Simulation summary

Compound	Case	Theory	Remark	Result
clean RuAl(110) slab	N atom (bonded to H and 2 C, and to Ru of the surface) of intact adsorbed HNEt2, 1.00 nm⁻² coverage	PBEsol ΔSCF on r2SCAN+rVV10 geometries	not checked against measurements	core-level N 1s binding-energy shift (relative to N bonded to H and 2 C in gaseous HNEt2, after adding the adsorbate-free surface's work function) 0.40 eV
interstitial H in the GeO₂/Ge(001) interface region	2.4 Å deep in the amorphous GeO₂ measured from interface #1, number of O bonds 1 for charge +1 e and 1 for charge -1 e	HSE	one site in one model; the H stays a proton, with its electrons on the stack's own atoms; this method missed its lab check	isotropic part of the 73Ge hyperfine tensor at the atom with the largest spin, charge state 0 -161.3 MHz
monoclinic Ga₂O₃	pair made of substitutional carbon on the oxygen site and substitutional nitrogen on the oxygen site (C_O–N_O), charge -1, on the O site with 3 Ga at 1.84 to 1.94 Å, atom: N with 1 C at 1.56 Å and 3 Ga at 1.92 to 2.00 Å, part of the defect	HSE06 ΔSCF on r2SCAN geometries	such values missed their lab check	N 1s core-level shift with respect to N_O in the -1 charge state 1.80 eV
amorphous SiO2 with 4.1 Si-CH3 per nm²	O atom (in C5H10O2; bonded to H and C) of reacted tBuCOOH (turned into C6H13O2 (with CH3 from the slab, on Si)), coverage 0.69 per nm²	HSE06 ΔSCF on r2SCAN+rVV10 geometries	not checked against measurements; one small patch, and a learned potential made the glass; other products may be lower	core-level O 1s binding-energy shift (relative to O bonded to H and C in gaseous tBuCOOH) -2.02 eV
hydroxylated anatase TiO2(001), with 4.7 terminal OH per nm²	C atom (in C6H15O3Ti; bonded to H, O and 2 C; one of 2 alike) of the adsorbed product of the step O-Ti(OiPr)3* + H2O → O-Ti(OH)(OiPr)2* + iPrOH (earlier: Ti(OiPr)4 binds at O-H and loses OiPr as iPrOH), coverage 0.78 per nm²	PBEsol ΔSCF on r2SCAN+rVV10 geometries	its lab check passed, but had no case like this; the real surface's full reconstruction is left out; the product may have lower forms	BE(C 1s) relative to E_vac of the surface prior to adsorption (single-line experimental calibration) 291.51 eV
parallel bilayer of MgCl2 on H-MoTe2 in AbA AbC stacking	stacking order: bottom → top, anions: uppercase, in-plane lattices: strained to match	HSE06-D3(BJ) on r2SCAN+rVV10 geometries	not checked against measurements	electrostatic potential difference (vacuum above minus vacuum below) 81.3 mV
AlN (wurtzite), In content 16.7% of cation sites	(0001) thin film under +3% biaxial strain, one quasirandom Al₄₀In₈N₄₈ supercell	r2SCAN+rVV10	not checked against measurements	basal-plane static dielectric constant at fixed strain 9.07; static relative permittivity εr along c at constant strain 10.46
Si-O scission by HF with HCl (aqueous, SiO₂ modeled as the cluster Si(OSiH₃)₃-OH)	with 3 extra water molecules treated explicitly, 1 mol L⁻¹ preassembled etchant, via an associative pathway	PBE0-D3(BJ)/SMD//B3LYP-D4	this method missed its lab check; the change with temperature is unreliable	log₁₀(k_TST/s⁻¹) per bond (80 °C, [preassociated etchant] = 1 M) 0.7